Cs8AgAuBr6 (space group Immm) / PBEsol / energy of mixing from Cs4AuBr3 and Cs4AgBr3 in the Cmmm structure: 0.319 meV/atom